First-principles data

formula	symmetry	theory	E_form [eV per atom]
ZnScAlO4	Imma	r2SCAN	-2.99
Pt3SiGe	Cmcm	MACE-MPA-0 (machine-learned potential)	-0.57